Calculated properties

* amorphous phase of Ta2O5, reaction Ta-O + HF → Ta-F + H-O of one molecule with one Ta-O bond, at one 1.89 Å bond picked for a low product, with the attacked Ta bonded to 6 O, and the leaving O to 2 Ta at an angle of 151° to the bond, in the product: r²SCAN+rVV10 (remark: a learned potential made the glass; other bonds change too; the molecule splits at another bond first; the attacked bond doesn't fully break) r(Ta_attacked–O_leaving) 2.07 angstrom, Ta–F_mol distance at the attacked Ta 2.06 angstrom, distance between the attacking molecule's fluorine and the transferring hydrogen 2.94 angstrom, distance between the leaving O and the transferred H 1.00 angstrom